DFT results

## amorphous Al2O3 with 7.2 OH per nm², carrying the product of O-H* + MoCp2H2 → O-MoH2(C5H5)* + CpH, reaction MoH2(C5H5)* + H2 → MoH3* + CpH, lateral cell area: 1.11 nm²
rev-vdW-DF2//r2SCAN+rVV10 results
remark: not checked against measurements; one patch of a glass that a learned potential made; the slab has a lower form
reaction energy with the products still adsorbed, referenced to the separated reactants: 0.51 eV
reaction energy from the separated reactants to the separated products: 3.24 eV
ΔE_rxn (separated reactants → separated products, surface annealed): 2.98 eV
byproduct desorption energy, E_des: 2.73 eV

## amorphous Ta2O5 with 4.7 OH per nm², carrying the product of O-H* + Ru(acac)3 → O-Ru(acac)2* + Hacac, H2 adsorbed, lateral cell area: 1.27 nm²
r2SCAN+rVV10 results
remark: one patch of a glass that a learned potential made; the slab has a lower form
minimum interatomic distance between H of the adsorbed molecule and Ru of the substrate surface: 1.76 Å
largest relative increase in intramolecular H–H bond length on adsorption: 12 %
total Bader charge of the adsorbed molecule: 0.02 e

## bare cubic TaN(100), distorted, reaction MoO2(acac)2 → C10H13MoO6* + H* (by C-H scission, with the H going to the surface's N; MoO2(acac)2 = bis(acetylacetonato)dioxomolybdenum), 1.54 nm² cell
rev-vdW-DF2//r2SCAN+rVV10 results
remark: not checked against measurements; a structure isn't fully relaxed; its electronic state is in doubt; other bonds change too; the ideal slab's distortion is peculiar to this cell
reaction energy with the products still adsorbed, referenced to the separated reactants: -6.63 eV

## bare W(110), tetrakis(dimethylamido)molybdenum adsorbed on a full inhibitor layer of aniline (bound by aniline → C6H6N* + ½ H2; 2.7 per nm²), less one molecule per cell,, 1.48 nm² cell
optB88-vdW//r2SCAN+rVV10 results
remark: not checked against measurements; its electronic state is in doubt
molecular E_ads, negative for exothermic adsorption: -1.07 eV

## a-MoO3 with 4.1 OH/nm² (Mo native oxide model), reaction Ru(EtCp)(NC4H4) → C11H12NRu* + H* (by C-H scission; Ru(EtCp)(NC4H4) = (ethylcyclopentadienyl)(pyrrolyl)ruthenium), cell footprint 1.46 nm², gas pressure set to 10 Pa
transition-state theory on HSE06-D3(BJ)//r2SCAN+rVV10 results
remark: r2SCAN+rVV10 missed its lab check on sticking probabilities; an upper limit; from a constrained structure, not a true saddle; its electronic state is in doubt; one patch of a glass that a learned potential made; with estimated vibrations
log10 of the net rate per site in s⁻¹ at 150 °C, ignoring competing reactions: -29.3
log10 of the net rate per site in s⁻¹ at 250 °C, ignoring competing reactions: -23.3
log10 of the net rate per site in s⁻¹ at 350 °C, ignoring competing reactions: -19.8
log10 of the net rate per site in s⁻¹ at 450 °C, ignoring competing reactions: -17.3

## clean Cu(111) surface, reaction CCTBA → Co2(CO)5(C6H10)* + CO* (CCTBA = dicobalt hexacarbonyl tert-butylacetylene) at a full inhibitor layer of aniline (bound by aniline → C6H6N* + ½ H2; 5.4 per nm²), cell footprint 1.48 nm², gas pressure set to 10 Pa
transition-state theory on r2SCAN+rVV10 results
remark: not checked against measurements; a structure isn't fully relaxed; a surface atom is drawn up, over an unknown barrier; from a constrained structure, not a true saddle; its electronic state is in doubt; with estimated vibrations
Arrhenius activation energy referenced to the adsorbed state at 250 °C: 2.06 eV
log₁₀ of the Arrhenius prefactor for the surface reaction starting from the adsorbed state, in s⁻¹, at 250 °C: 14.6
log10 of the forward rate constant from the adsorbed state (s⁻¹) at 250 °C: -5.3
log₁₀ of the forward reaction rate per surface site (s⁻¹) at 250 °C, back reaction ignored: -14.7

## bare TiN(100), MoO2Cl2 adsorbed on a full inhibitor layer of methanesulfonic acid (bound by MeSO3H → CH3SO3* + ½ H2; 5.6 per nm²), less one molecule per cell,, 1.78 nm² cell
transition-state theory on optB88-vdW//r2SCAN+rVV10 results
remark: not checked against measurements; its electronic state is in doubt; with estimated vibrations
Arrhenius activation energy for molecular desorption (400 °C): 1.45 eV
lg(k_des/s⁻¹), molecular desorption, T = 250 °C: 5.1
lg(k_des/s⁻¹), molecular desorption, T = 400 °C: 8.2
lg(k_des/s⁻¹), molecular desorption, T = 550 °C: 10.2

## Si0.5Ge0.5(100) with Si-OH and Ge-H on every dimer, zigzagging between the two sides of the row, HfCl4 adsorbed on a full inhibitor layer of (dimethylamino)trimethylsilane (bound by SiMe3(NMe2) + H* → SiC3H9* + C2H7N; 3.3 per nm²), less one molecule per cell,, lateral cell area: 1.22 nm²
HSE06-D3(BJ)//r2SCAN+rVV10 results
remark: not checked against measurements; one random arrangement of the alloy
molecular E_ads, negative for exothermic adsorption: -1.27 eV

## amorphous HfO2 film surface with an areal OH density of 6.7/nm², reaction [C2H3O2]* + Hf(NO3)4 → NO3* + [C2H3O2]Hf(NO3)3* at a full inhibitor layer of acetic acid (bound by AcOH + OH* → C2H3O2* + H2O; 6.7 per nm²), less one molecule per cell,, cell footprint 1.19 nm², gas pressure set to 10 Pa
transition-state theory on ωB97M-V//r2SCAN+rVV10 results
remark: not checked against measurements; from a constrained structure, not a true saddle; one patch of a glass that a learned potential made; with estimated vibrations
log10 of the forward rate constant from the adsorbed state (s⁻¹) at 250 °C: -2.5

## methylated a-SiO2 representing SiOCH, with surface densities of 2.8 nm⁻² for Si-CH3 and 1.4 nm⁻² for OH, bis(hexafluoroacetylacetonato)copper adsorbed, cell footprint 2.90 nm², gas pressure set to 10 Pa
transition-state theory on HSE06-D3(BJ)//r2SCAN+rVV10 results
remark: not checked against measurements; one patch of a glass that a learned potential made; the slab may have a lower form
log10 of the equilibrium fractional coverage by the intact molecule at 250 °C, ignoring reactions: -4.7

## amorphous Si3N4 film surface with NH2 and NH site densities of 4.3 and 4.3 nm⁻², respectively, reaction N-H* + Hf(NMe2)4 → N-Hf(NMe2)3* + HNMe2 (Hf(NMe2)4 = tetrakis(dimethylamido)hafnium) at a full inhibitor layer of octylphosphonic acid (bound by OctPO3H2 + NH2* → PC8H18O3* + NH3; 4.3 per nm²), lateral cell area: 1.16 nm²
optB88-vdW//r2SCAN+rVV10 results
remark: not checked against measurements; from a constrained structure, not a true saddle; its edge-sharing tetrahedra may be unusually reactive; one patch of a glass that a learned potential made; other bonds change too; the slab has a lower form
ΔE_TS (vs. separated reactants): 11.98 eV
surface reaction barrier starting from the adsorbed state: 12.84 eV
inhibitor-induced shift in transition-state energy (inhibited minus uninhibited surface, each at its best site): 12.92 eV

## clean Ru(0001) surface, reaction MoOCl4 → MoOCl3* + Cl*, cell footprint 1.01 nm², gas pressure set to 10 Pa
transition-state theory on optB88-vdW//r2SCAN+rVV10 results
remark: r2SCAN+rVV10 missed its lab check on sticking probabilities; a lower, reacted state exists; an upper limit; no saddle was found
base-10 logarithm of the reactive sticking coefficient, 250 °C: 0.0

## Ge(100)-(2×1) with two H per dimer, one on each dimer atom, reaction MoCl5 → MoCl4* + Cl*, lateral cell area: 1.28 nm²
HSE06-D3(BJ)//r2SCAN+rVV10 results
remark: r2SCAN+rVV10 missed its lab check on barriers; a lower path may exist; an electron probably moves on adsorption; its electronic state is in doubt
surface reaction barrier starting from the adsorbed state: 0.86 eV

## Cu2O(100) with 5.6 bridging OH per nm² (a model of copper's native oxide), reaction O-H* + Ru(EtCp)2 → O-Ru(EtCp)* + EtCpH (Ru(EtCp)2 = bis(ethylcyclopentadienyl)ruthenium), 1.43 nm² cell, gas at 10 Pa
transition-state theory on HSE06-D3(BJ)//r2SCAN+rVV10 results
remark: r2SCAN+rVV10 missed its lab check on sticking probabilities
log10 of the net rate per site in s⁻¹ at 150 °C, ignoring competing reactions: -16.4
log10 of the net rate per site in s⁻¹ at 250 °C, ignoring competing reactions: -13.0
log10 of the net rate per site in s⁻¹ at 350 °C, ignoring competing reactions: -11.0
log10 of the net rate per site in s⁻¹ at 450 °C, ignoring competing reactions: -9.6

## clean Ir(111) surface, reaction SiC5H14N* → SiC4H12N* + CH* + H* at a full inhibitor layer of (dimethylamino)trimethylsilane (bound by SiMe3(NMe2) → SiC5H14N* + ½ H2; 1.9 per nm²), lateral cell area: 1.59 nm²
rev-vdW-DF2//r2SCAN+rVV10 results
remark: r2SCAN+rVV10 missed its lab check on layers' densities and losses
energy barrier to reaction: 0.45 eV

## clean Mo(110) surface, reaction MoCl5 → MoCl4* + Cl* at a full inhibitor layer of (dimethylamino)dimethyl(octyl)silane (bound by SiMe2(nOct)(NMe2) → SiC12H28N* + ½ H2; 2.6 per nm²), lateral cell area: 1.54 nm²
r2SCAN+rVV10 results
remark: not checked against measurements; from a constrained structure, not a true saddle
ΔE_TS (vs. separated reactants): -1.17 eV